{"formula": "NbMo2S2Se4", "sg": "Cm, monoclinic", "case": "2D sheet, 2 layers thick", "xc": "LDA", "density of states within about 0.2 eV of the Fermi level [states/eV per atom]": 0.461}